{"formula": "the aqueous cleavage of the Si-N bond of Si(OSiH3)(NH2)2-NHSiH3 (a cluster model of silicon oxynitride) by H3PO4 with H3O⁺", "case": "3 further explicit waters, etchant at 1 mol/L, its parts already together, associative path", "xc": "LC-ωPBE-D3(BJ)/SMD//B3LYP-D4", "remark": "this method missed its lab check", "relative free energy ΔG of the adduct INT3 at 25 °C with the separated reactants as reference [kJ/mol]": -73.2, "G_rel of the 4th TS (Si–O bond-breaking step, 25 °C, separated reactants as reference) [kJ/mol]": -45.2, "free energy ΔG of the fourth reaction intermediate referenced to infinitely separated reactants (adduct, 25 °C) [kJ/mol]": -69.0, "free energy ΔG at 25 °C of transition state 5 (transfer of hydrogen) relative to the free reactants [kJ/mol]": -69.3, "free-energy difference at 25 °C (fifth intermediate, an adduct, minus separated reactants) [kJ/mol]": -70.7, "Gibbs energy of the sixth transition state relative to the separated reactants (Si-O forms, 25 °C) [kJ/mol]": -45.8}
{"formula": "amorphous InGaZnO4 with 6.9 OH per nm²", "case": "band of the Ga-O stretch of OH bonded to Ga and Mo (one mode per cell) at the reacting site before the step O-H* + O-MoO2Cl* → (O)2MoO2* + HCl (earlier: MoO2Cl2 binds at O-H and loses Cl as HCl), 1.2 nm² cell", "xc": "r2SCAN+rVV10", "remark": "one small patch, and a learned potential made the glass", "average length of the stretching bonds [Å]": 1.856, "interatomic force constant along the bond axis, from the Cartesian Hessian [eV/Å²]": 13.0}
{"formula": "Si interstitial in a-W39Si23N38", "case": "starting positions at the largest voids, after relaxation, mean over sites", "xc": "RPBE on r2SCAN geometries", "remark": "not checked against measurements; a learned potential made the glass; the glass settled further at some sites", "dissolution energy relative to bulk Si [eV]": -0.07}
{"formula": "B2Nb", "sg": "P6/mmm", "measured": "formation enthalpy = -0.8678 eV/atom (298 K)", "xc": "r2SCAN+rVV10 on rescaled r2SCAN geometries", "E_form [eV atom⁻¹]": -0.8}
{"formula": "hexagonal La2O3", "sg": "P-3m1", "case": "Ce on La's site", "xc": "HSE06", "remark": "less sure for a partly filled d or f shell; r2SCAN misplaces the host's 4f levels; the host's gap may be too narrow; not checked against measurements", "(0/−) acceptor level below the conduction band [eV]": 0.18}
{"formula": "oxidation by aqueous H2O2 of the Si–Si bond in silicon modeled as a SiH(SiH3)2–SiH3 cluster", "case": "explicit solvation by 6 extra waters, 1 molar etchant, oxidation in more than one elementary step", "xc": "ωB97M-V/SMD//B3LYP-D4", "remark": "this method missed its lab check", "gas-phase electronic energy term in the Gibbs free energy barrier ΔG‡ at 25 °C [kJ/mol]": 88.9, "continuum solvation contribution to ΔG‡ at 25 °C [kJ/mol]": -17.5, "ΔZPE term of the free-energy barrier ΔG‡ at 25 °C [kJ/mol]": -1.4, "thermal enthalpy component of the free energy barrier at 25 °C [kJ/mol]": -0.6, "−TΔS‡ at 25 °C [kJ/mol]": 53.2}
{"formula": "amorphous Si3N4 with 4.3 F and 4.3 NH per nm²", "case": "O atom (in O2; bonded to O, and to Si of the surface) of reacted O2 (split into O (on N) and O (on Si)), coverage 0.86 per nm²", "xc": "HSE06 ΔSCF on r2SCAN+rVV10 geometries", "remark": "not checked against measurements; one small patch, and a learned potential made the glass; the surface is metastable, as it has a lower form; other products may be lower; less sure, as electrons probably drifted into a level that the hole pulls down", "O 1s binding energy shift relative to O bonded to 2 H in gas-phase H2O [eV]": -3.58}
{"formula": "diamond-cubic Ge", "sg": "Fd-3m", "case": "Ga on Ge's site next to S on Ge's site, at the measured lattice, charge 0, spin 1/2, about C3v symmetry, nucleus: Ge with 4 Ge at 2.45 to 2.46 Å, 9.78 Å from the atom with the most spin, mean of 3 alike", "xc": "HSE06", "remark": "the cell is far too small for this state; sensitive to the k-mesh; rough, as it's sensitive to the k-mesh; the isotropic part lacks core polarization", "⁷³Ge principal hyperfine coupling constant of smallest magnitude [MHz]": -6.48, "⁷³Ge hyperfine principal value A2 (ordered by magnitude) [MHz]": -6.49, "⁷³Ge principal hyperfine coupling constant (largest in magnitude) [MHz]": -6.78}
{"formula": "Li/P co-doped zinc-blende GaN (8.33% Li and 8.33% P, as fractions of cation sites)", "case": "relaxed lattice parameters and positions (zero stress), one Ga40Li4P4N48 SQS, no configurational averaging", "xc": "PBEsol", "remark": "not checked against measurements", "unit-cell dimension a [Å]": 4.462}
{"formula": "AsGa", "case": "interstitial W, charge +1, spin 1/2, about C3v symmetry, nucleus: Ga with 4 As at 2.44 to 2.48 Å, 4.68 Å from the atom with the most spin, mean of 6 alike", "xc": "DD-PBE0 on HSE06 geometries", "remark": "the isotropic part lacks core polarization", "Fermi contact term for ⁶⁹Ga [MHz]": -11.6, "axial hyperfine coupling constant b of ⁶⁹Ga (with A∥ = a + 2b) [MHz]": -0.46}
{"formula": "gas-phase reaction Al(CH3)Cl2 → AlCl + CH3Cl", "xc": "transition-state theory on ωB97M-V//PBE0-D3(BJ) with Lindemann falloff", "remark": "this method missed its lab check on main-group rates; the program warned about an electronic state", "log₁₀ of the unimolecular rate constant k_uni (s⁻¹) at 300 °C in 100 Pa of N2": -26.1}
{"formula": "MoOF4 + SiH2I2 → MoOF3I + SiH2FI (gas-phase ligand exchange)", "xc": "ωB97X-D3(BJ)", "length of the new molybdenum–iodine bond in the first reaction product [Å]": 2.60, "Mayer bond order (MBO) of the newly formed Mo–I bond in the first product": 1.21, "Hirshfeld stockholder charge on the first product's molybdenum atom [e]": 0.98, "Si–F internuclear separation for the new bond in the second-listed product [Å]": 1.60, "MBO of the newly formed Si–F bond in product 2": 1.11, "Hirshfeld charge on Si in the second product [e]": 0.39}
{"formula": "4H-CSi", "sg": "P63mc", "case": "interstitial H paired with a vanadium dopant on a Si site, 4H polytype, charge -2, spin 1, on the quasi-cubic site of Si, about Cs symmetry, nucleus: V with 1 H at 1.70 Å and 4 C at 2.05 to 2.10 Å, part of the defect and with the most spin", "xc": "DD-PBE0 on HSE06 geometries", "remark": "not checked against measurements", "eQV_zz/h (⁵¹V) [MHz]": 7.64}
{"formula": "the aqueous cleavage of the Hf-N bond of HfF3-NHHf(OH)3 (a cluster model of the oxidised surface of a nitride of Hf) by HF", "case": "3 further explicit waters, etchant at 1 mol/L, a path on which the metal first binds the new group", "xc": "r2SCAN-D4/SMD//B3LYP-D4", "remark": "this method missed its lab check; the change with temperature is unreliable; the metal has fewer neighbors than in many solids, so may react far more easily than its film; the metal may hold too few waters; ωB97M-V's barriers on metals are below measured ones; forms with a further bridge, which can be much lower, were left out", "log10 of the per-bond transition state theory rate in s⁻¹ at 80 °C in 1 M etchant": 3.3}
{"formula": "β-Ga2O3", "sg": "C2/m", "case": "Ti dopant on a Ga site paired with a Li dopant on a Ga site, charge 0, spin 1/2, on the Ga site with 4 O at a mean 1.84 Å and the Ga site with 6 O at a mean 2.00 Å, about C1 symmetry, nucleus: Ga with 6 O at 1.92 to 2.08 Å, 2.01 Å from the atom with the most spin", "xc": "PBEsol on HSE06 geometries", "remark": "the sign means little, as η is near 1", "⁶⁹Ga nuclear quadrupole coupling eQV_zz/h [MHz]": -6.91}
{"formula": "NiF2 (110)", "case": "top Ni atom (originally bonded to 5 F) carrying 2 Me2amd (the surface has 2 F fewer; Me2amd = N,N'-dimethylacetamidinate), 1.20 nm² surface cell", "xc": "r2SCAN+rVV10", "remark": "crowded by its periodic images", "Bader charge of the Ni atom [e]": 1.36, "total Bader charge on the ligands [e]": -0.95, "displacement of the Ni atom away from the surface [Å]": 0.67, "d_min(Ni–surface) [Å]": 2.01, "no. of Ni-surface bonds left": 2}
{"formula": "InP", "case": "Ge dopant on a P site, charge 0, spin 1/2, about C1 symmetry, nucleus: P with 4 In at 2.55 to 2.58 Å, 4.13 Å from the atom with the most spin", "xc": "HSE06", "remark": "sensitive to the k-mesh; the isotropic part lacks core polarization", "³¹P Fermi contact hyperfine constant [MHz]": 19.8, "b(³¹P) (A∥ = a + 2b) [MHz]": 15.7}
{"formula": "a shorted capacitor of wurtzite Al0.67Sc0.33N (0001) between Mo(110) electrodes", "case": "8 cation planes thick, ordered alloy with zigzag chains of the rarer cation, bcc Mo strained to fit the film, abrupt single-domain model, with Ru in place of the metal of the electrode's first plane at its top interface, at the bottom electrode", "xc": "LDA on r2SCAN+rVV10 geometries", "remark": "the same calculation in r2SCAN+rVV10 missed its lab check; an electrode reconstructed; includes any change in the interface's bonding", "n-type SBH difference between polarization states (away from minus toward the electrode) [eV]": -0.25}
{"formula": "HfO4Si", "sg": "I41/amd", "case": "P dopant on a Si site paired with a N dopant on an O site, charge +1, spin 1/2, about Cs symmetry, nucleus: Hf with 7 O at 2.11 to 2.42 Å and 1 N at 2.32 Å, 2.32 Å from the atom with the most spin", "xc": "HSE06", "Voronoi spin population of the atom [electrons]": -0.010, "spin-up minus spin-down p occupation in the atom's PAW sphere [electrons]": -0.001, "d-orbital spin population in the atom's PAW sphere [electrons]": -0.010}
{"formula": "amorphous SnO2 containing an H_i defect", "case": "Fermi energy at EC, chemical potential set by ½H2", "xc": "HSE06 (relaxed in HSE06)", "remark": "a learned potential made the glass; the activation energy is too high, to judge by measurements on In-Ga-Zn oxides", "standard deviation across samples of the minimum formation energy plus long-range diffusion barrier, charge +1 [eV]": 0.14}
{"formula": "BN", "sg": "F-43m", "case": "Si dopant on a B site, charge 0, spin 1/2, about C3v symmetry, nucleus: N with 4 B at 1.57 Å, 2.99 Å from the atom with the most spin, mean of 3 alike", "xc": "HSE06", "remark": "this charge is never the stable one; the cell is far too small for this state", "¹⁴N A-tensor eigenvalue of smallest magnitude [MHz]": 18.0, "¹⁴N HFC principal value Aii (second largest in magnitude) [MHz]": 18.0, "principal ¹⁴N hyperfine coupling constant of largest magnitude [MHz]": 18.1, "core-polarization contribution to the ¹⁴N isotropic hyperfine coupling constant [MHz]": 0.46}
{"formula": "vacant O site in amorphous In–Ga–Zn oxide (In:Ga:Zn = 3:1:1)", "case": "168-atom cell, configuration 6", "xc": "HISS + transition-state theory with r2SCAN prefactors", "remark": "a learned potential made the glass; not checked against measurements", "log D0 (base 10, D0 in cm²/s) from the Arrhenius relation D = D0 exp(-Ea/kT), q = +2, 100 to 400 °C": 0.2}
{"formula": "LiF (100)", "case": "ligand transfer F* + Si(CH3)3(OCH3) → OCH3* + SiF(CH3)3, which hands OCH3 to a top Li atom (originally bonded to 5 F), 1.18 nm² surface cell", "xc": "RPBE//r2SCAN+rVV10", "remark": "not checked against measurements; a surface atom is also pulled from its site", "reaction energy to the adsorbed products, referenced to the separated reactants, excluding desorption [eV]": 2.08}
{"formula": "isolated Cr adatom on Ni(111)", "xc": "transition-state theory on RPBE", "remark": "the same calculation in r2SCAN+rVV10 missed its lab check on barriers; only a scale, as the barrier is under 3 kT", "rate constant k_hop(25 °C) per path, easiest direction [s⁻¹]": 3.7e+11, "rate constant k_hop(100 °C) per path, easiest direction [s⁻¹]": 4.9e+11, "rate constant k_hop(250 °C) per path, easiest direction [s⁻¹]": 6.8e+11, "rate constant k_hop(400 °C) per path, easiest direction [s⁻¹]": 8.1e+11}